Simulation summary

[r2SCAN] BaCuBS₃ [No. 12]: bulk modulus divided by modulus of rigidity = 2.71, longitudinal elastic wave velocity (v_l) = 3.60 km s⁻¹, v_t = 1.79 km s⁻¹, Debye velocity = 2.01 km s⁻¹, T_D = 213 K, minimum phonon thermal conductivity = 0.51 W m⁻¹ K⁻¹
[r²SCAN with spin–orbit coupling] RbSr₂LaBr₈ [No. 10]: magnitude of the valence-band spin splitting = 0.00 meV, coefficient α of the SOC-induced valence-band spin splitting = 0.00 eV Å, conduction-band spin splitting Δ_c = 0.00 meV, conduction-band spin-splitting constant α = 0.00 eV Å
[HSE06] BaLaAgSe₃ [No. 63]: theoretical direct band gap = 2.55 eV, theoretical SOC-corrected band gap = 2.18 eV
[r2SCAN] Ta₂Co₂Zn [No. 127]: density of states at the Fermi level = 0.35 per eV per atom
[r2SCAN] La12Ir5Pt2 [C2/m], 193Ir Mössbauer spectrum: mean isomer shift δ with respect to metallic iridium = 3.28 mm/s
[r2SCAN] Ca₂CuWO₆ [No. 14]: hole eff. mass (b direction) = 0.79 m0, a-axis hole effective mass = 0.86 m0
[r²SCAN+rVV10] Sc₆Bi₂Sb₃Te [No. 12]: theoretical SOC-corrected band gap = 0.00 eV
[HSE06] AcMo₃(BO₃)₄ [No. 155]: theoretical band-gap energy = 4.0 eV
[r²SCAN+U] Ra₂CoF₆ [No. 139]: max. atomic-sphere spin moment m_s = 2.59 μB
[HSE06] BaMn₄O₈ [No. 87]: theoretical band-gap energy = 0.0 eV
[r²SCAN+rVV10] C20H20I3N4O2Re [P-1]: elastic constant C44 = 6.3 GPa, elastic constant C55 = 3.1 GPa, elastic constant C66 = 6.2 GPa, elastic constant C14 = 4.2 GPa, elastic constant C15 = 0.6 GPa, elastic constant C16 = 2.9 GPa
[r2SCAN] TaSb₃O₈ [No. 7]: V_zz at the Ta nucleus = 21.8 ×10²¹ V/m², asymmetry parameter η of the Ta EFG tensor = 0.26, Ta NQCC (absolute value) = 1671 MHz, highest nuclear quadrupole resonance frequency of tantalum = 356 MHz